{"formula": "ruthenium-containing Σ = 5 (001) twist boundary in face-centred cubic Ir", "case": "boundary loaded with 1.35 solute atoms per nm²", "xc": "DFT-r2SCAN", "remark": "this method missed its lab check", "segregation energy at the most stable site, relative to the most stable site in bulk Ir (negative = bound) [eV]": -0.05}